Calculated properties

Formula	Symmetry	System	Theory	Result
Rb2H4ZnCdO2I6	P1	-	MACE-MPA-0 (machine-learned potential)	volume per atom 33.2 Å^3/atom
W2C	P-31m	B substituting for C (site 1 of 2), 1 in 9	GGA-PBE	density of states within about 0.4 eV of the Fermi energy 0.538 states/eV per atom